Calculated properties

Ge(111) with each top-layer Ge atom bearing one H, reaction Ge-H* + WF6 → Ge-WF5* + HF (ligand exchange on a hydrogen-ended surface), 1.25 nm² cell by r2SCAN+rVV10 => TS distance between the H and F atoms that become bonded 1.17 Å, TS distance between the W and Ge atoms that become bonded 3.03 Å, d(Ge–H) at the TS (bond cleaved) 1.83 Å, d(W–F) at the TS (bond cleaved) 2.12 Å, lower bound on the imaginary vibrational wavenumber of the transition state 791 1/cm